Task: estimate the r2SCAN+rVV10 result for Pr7O8Te2 in I4mm, tetragonal.
Answer: volume 21.8 Å3/atom